We ran r2SCAN on InB3O6 (No. 72) and found that its bulk modulus is 162 GPa.
We ran r2SCAN on a neutral W vacancy (V(W)) in CsTbW2O8 (No. 15) (W-rich) and found that its defect formation energy is 13.4 eV.